Q: What does PBE give for Li$_2$RhPtGa$_4$ [R-3m] (+2% biaxial epitaxial strain on (0001), i.e. {111} referred to the cubic parent cell)?
A: The DOS within ~0.4 eV of E$_F$ is 0.326 states/eV per atom.

Q: What does r2SCAN give for a neutral Zr-on-Ti antisite defect in ordered Zr$_{0.5}$Ti$_{0.5}$N [R-3m] (28-atom simulation cell)?
A: The DOS within ~0.4 eV of E$_F$ is 0.386 states/eV per atom.

Task: estimate the PBE result for a neutral Ge-on-Sn antisite defect in ordered Si$_{0.5}$Ge$_{0.25}$Sn$_{0.25}$ [R3m] (52-atom simulation cell).
Answer: DOS within ~0.4 eV of E$_F$ 0.093 states/eV per atom

Q: What does PBE+D3 give for a neutral Ba vacancy in Ba$_2$Ag$_2$CS [P-6m2] (24-atom simulation cell)?
A: The DOS within ~0.4 eV of E$_F$ is 0.363 states/eV per atom.

Task: estimate the PBE result for a neutral Fe vacancy in BaFe$_2$Al$_9$ [P6/mmm] (24-atom simulation cell).
Answer: DOS within ~0.4 eV of E$_F$ 0.410 states/eV per atom

Task: estimate the PBEsol result for Ge$_2$PbC$_3$ [P3m1].
Answer: DOS within ~0.4 eV of E$_F$ 0.210 states/eV per atom

Task: estimate the WC result for a neutral Li-on-Ag antisite in Li3Ag [Fm-3m] (32-atom cell).
Answer: DOS within ~0.4 eV of E$_F$ 0.370 states/eV per atom

Q: What does PBE give for Pt substituting for Ni in Fe3Co2Ni [P4/mmm] (25% Pt)?
A: The DOS within ~0.4 eV of E$_F$ is 0.885 states/eV per atom, the spin polarization near E$_F$ is -59.50 %, the net spin magnetization integrated over the cell is 48.58 Bohr magnetons and the largest atomic spin magnetic moment is 2.778 Bohr magnetons.

Task: estimate the PBE result for Ta at the Nb position in ordered Nb$_3$Al$_{0.5}$In$_{0.5}$ [Pm-3] (4.17% Ta-doped).
Answer: DOS within ~0.4 eV of E$_F$ 1.255 states/eV per atom

Q: What does PBE+rVV10L give for ordered TaSi$_{0.5}$Ge$_{0.5}$ [Imm2]?
A: The DOS within ~0.4 eV of E$_F$ is 0.422 states/eV per atom.

Task: estimate the PBE result for MoPt$_2$Si$_3$ [Pmc2$_1$].
Answer: DOS within ~0.4 eV of E$_F$ 0.219 states/eV per atom

Q: What does AM05 give for Cd substituting for Cu in NaCu2 [Fd-3m] (1 in 16)?
A: The DOS within ~0.4 eV of E$_F$ is 0.283 states/eV per atom.

Task: estimate the PBE result for Pd$_5$TlAs [P4/mmm].
Answer: DOS within ~0.4 eV of E$_F$ 0.233 states/eV per atom

Q: What does LDA give for neutral N at an interstitial site in NaAg$_2$ [Fd-3m] (24-atom simulation cell)?
A: The DOS within ~0.4 eV of E$_F$ is 0.278 states/eV per atom.

Q: What does r2SCAN give for O at the N position in Zr$_2$CN [R-3m] (sublattice concentration 1/7)?
A: The DOS within ~0.4 eV of E$_F$ is 0.244 states/eV per atom.

Task: estimate the LDA result for In at the Sn position in ordered Sn$_{0.5}$Ge$_{0.5}$ [Pmma] (12.5% In-doped).
Answer: DOS within ~0.4 eV of E$_F$ 0.173 states/eV per atom